Calculations on the (001) surface of Li3Ba2NbN4 (C2/c) (14.3 Å film) with DFT-HSE06 yield a mean NN distance of 2.103 Å, a separation of the film's two opposite outermost atomic planes of 13.14 Å and a closest atom–atom distance of 1.851 Å. Calculations on a substitutional Cd impurity at the Mg site in MgGd3O (R-3m) (1 in 6) with DFT-r2SCAN yield an average DOS within approximately ±0.4 eV of the Fermi level of 0.747 states/eV per atom, an electron spin polarization in an energy window around EF of -0.24 %, a total spin magnetic moment of the cell of 0.159 Bohr magnetons and a largest atomic spin magnetic moment of 7.138 Bohr magnetons. With DFT-PBEsol, we obtain for a substitutional Ag impurity at the Si site in Heusler MnCo2Si (1 in 8) an average DOS within approximately ±0.4 eV of the Fermi level of 0.439 states/eV per atom, an electron spin polarization in an energy window around EF of 58.24 %, a total spin magnetic moment of the cell of 37.01 Bohr magnetons and a largest atomic spin magnetic moment of 2.938 Bohr magnetons. With r2SCAN+D3(BJ), we obtain for AuRhO2 (10-10) (P6_3/mmc) (10.6 Å film) (remark: doubtful: the gap is so narrow that the bands may be crossed or inverted) a calculated band gap of 0.12 eV. Calculations on Y2RhAl4Ge2 (100) (I4/mmm) (8.3 Å film) with DFT-HSE06 yield a calculated band gap of 0.00 eV. With DFT-HSE06, we obtain for Hf2CN (110) (P4/nmm) (11.4 Å film) a calculated band gap of 0.00 eV. With RS-DDH, we obtain for a substitutional N impurity at the O site (site 2 of 3) in AgInSe2O8 (C2/m) (1 in 32) a calculated width of the largest electronic gap close to EF of 3.381 eV, a calculated gap between the highest occupied and lowest unoccupied levels of 3.381 eV, a total spin magnetic moment of the cell of 1 Bohr magnetons and a largest atomic spin magnetic moment of 0.509 Bohr magnetons. Calculations on ordered IrIn0.5Ga0.5 (110) (P4/mmm) (10.5 Å film) with r2SCAN+SOC yield a calculated band gap of 0.00 eV. With MACE-MPA-0 (machine-learned potential), we obtain for α-AgVO3 (001) (7.9 Å film) a surface energy γ of 0.36 J/m^2. With DFT-HSE06, we obtain for Ba5CaAs6 (Amm2) a calculated band gap of 0.90 eV. With vdW-DF-cx, we obtain for Hf3RhAu2Al3 (10-10) (P-62m) (17.3 Å film) an average DOS within approximately ±0.2 eV of the Fermi level of 0.521 states/eV per atom. Calculations on ErFe2B2 (100) (I4/mmm) (3.6 Å film) with DFT-PBEsol yield a surface energy γ of 2.41 J/m^2. Calculations on Nb4MoCN4 (P3m1) with TM yield an average DOS within approximately ±0.4 eV of the Fermi level of 0.183 states/eV per atom. Calculations on Y4Ni3PdAs4 (Pmm2) with DFT-PBEsol yield a volume per atom of 18.2 Å³/atom. With HISS, we obtain for TaV5C6 (C2/m) an average DOS within approximately ±0.4 eV of the Fermi level of 0.391 states/eV per atom. With r2SCAN+D3(BJ), we obtain for a sheet of SnSb3Te6 (Cm) (2 layers) an average DOS within approximately ±0.2 eV of the Fermi level of 0.338 states/eV per atom. With DFT-PBEsol, we obtain for the (001) surface of In2SnBr2I2 (C2/m) (15.0 Å film) a surface energy γ of 0.15 J/m^2. With optB88-vdW, we obtain for Sr2Ir3PtGa4 (P-4m2) an average DOS within approximately ±0.4 eV of the Fermi level of 0.380 states/eV per atom. With PET-MAD-S 1.6 (machine-learned potential), we obtain for a substitutional Se impurity at the Te site in 1T-HfTe2 (1 in 18) (remark: doubtful: it includes the strain energy of another functional's geometry) a substitution energy E_sub of -0.78 eV. Calculations on CrIr (101) (P4/mmm) (8.6 Å film) with vdW-DF3-opt1 yield an average DOS within approximately ±0.2 eV of the Fermi level of 1.066 states/eV per atom. Calculations on a sheet of SnSe2 (R-3m) (5 layers) with DFT-r2SCAN yield an E_vac − E_VBM of 6.32 eV. With MACE-MPA-0 (machine-learned potential), we obtain for a neutral Si antisite on the Sc site in V-phase Sc2AlSi2 (30-atom cell, from the pure elements) a ΔEf of 3.21 eV. Calculations on Zr4IrPt7Ag4 (C2) (far pair) with optB88-vdW yield an average DOS within approximately ±0.4 eV of the Fermi level of 0.382 states/eV per atom. With HSE12s, we obtain for La4Pt3Ni (Pmm2) an average DOS within approximately ±0.4 eV of the Fermi level of 0.652 states/eV per atom. With DFT-HSE06, we obtain for a neutral Zn-site vacancy (site 2 of 4) in ScHf3Zn8 (P3m1) (36-atom cell) an average DOS within approximately ±0.4 eV of the Fermi level of 0.651 states/eV per atom. Calculations on Cs2CdGeS3O (P1) with DFT-r2SCAN (remark: doubtful: the cell and its end members may not have kept one structure) yield a Cs2CdGeO4–Cs2CdGeS4 mixing energy (I-4 endmembers as reference) of 8.119 meV/atom. With DFT-HSE06, we obtain for CsKMg2SbAs (Imm2) a calculated band gap of 1.65 eV. With PET-OMat-S (machine-learned potential), we obtain for a substitutional Ga impurity at the Co site in D019 MoCo3 (1 in 18) a substitution energy E_sub of 0.20 eV. Calculations on LuScFe4C4 (F222) with MACE-MPA-0 (machine-learned potential) yield an E_form of -0.32 eV/atom. Calculations on ZrTi2WN2 (010) (Amm2) (3.5 Å film) with DFT-r2SCAN yield an average DOS within approximately ±0.2 eV of the Fermi level of 0.902 states/eV per atom. Calculations on Ni substituting for Nb in Nb2O5 (P-1) (1 in 8) with DFT-HSE06 (remark: doubtful) yield a calculated width of the largest electronic gap close to EF of 0.835 eV. As measured, undoped Nb2O5 (phase not stated) has a band gap of 3.4 eV (approximate). Calculations on O3-type NaTiS2 with HISS yield an average DOS within approximately ±0.2 eV of the Fermi level of 0.521 states/eV per atom and a Fermi-surface average of vF of 4.068 10⁵ m/s.